{"formula": "WSeTe", "sg": "Pm", "case": "sheet, 2 layers", "xc": "PBE+D3(BJ)", "conduction band minimum below the vacuum level [eV]": 3.7}
{"formula": "SiGe", "sg": "R-3m", "case": "(0001) surface, 19.4 Å film, hydrogen-capped", "xc": "DFT (LDA)", "conduction band minimum below the vacuum level [eV]": 4.0}
{"formula": "tetragonal PbSnO2", "sg": "P4/nmm", "case": "sheet, 2 monolayers", "xc": "PBE+D3(BJ)", "conduction band minimum below the vacuum level [eV]": 3.6}
{"formula": "(110) GaAs surface", "case": "16.0 Å thick film", "xc": "AM05", "conduction band minimum below the vacuum level [eV]": 3.8, "observed": "electron affinity = 4.07 eV (single crystal, (110) face, photoelectric threshold minus gap)"}
{"formula": "KNaH2", "case": "(110) film, around 10 Å thick, {100} surface in the parent cubic setting, substitutional Tl on the outermost K sites", "xc": "DFT (LDA)", "conduction band minimum below the vacuum level [eV]": 2.3}
{"formula": "zinc-blende GaP", "sg": "F-43m", "case": "(110) surface, 9.6 Å film", "xc": "DFT-PBEsol", "conduction band minimum below the vacuum level [eV]": 4.5, "observed": "electron affinity = 3.45 eV (single crystal, (110) face, cleaved surface, approximate preliminary value, photoemission)"}
{"formula": "(110) cubic double perovskite Ba2YNbO6 surface", "case": "12.0 Å thick film", "xc": "DFT-PBE", "conduction band minimum below the vacuum level [eV]": 2.7}
{"formula": "(100) orthorhombic Si3C2Ge surface", "sg": "Imm2", "case": "9.7 Å thick film", "xc": "DFT-PBE", "conduction band minimum below the vacuum level [eV]": 4.7}
{"formula": "HfZrO4", "sg": "Pc", "case": "(010) surface, 10.6 Å film", "xc": "DFT-PBE", "conduction band minimum below the vacuum level [eV]": 3.1}
{"formula": "(11-20) trigonal Ga2AlN3 surface", "sg": "P3m1", "case": "9.5 Å thick film", "xc": "DFT (LDA)", "conduction band minimum below the vacuum level [eV]": 4.2}
{"formula": "(001) baddeleyite-type NbNO surface", "case": "5.1 Å thick film", "xc": "DFT-PBEsol", "conduction band minimum below the vacuum level [eV]": 5.2}
{"formula": "(11-20) rhombohedral GeTe surface", "case": "8.3 Å thick film", "xc": "DFT-PBE", "conduction band minimum below the vacuum level [eV]": 3.9, "observed": "GeTe (R3m): electron affinity = 4.2 eV (2e+20 carriers per cm³, from Al-Al2O3-GeTe junction, tunnelling)"}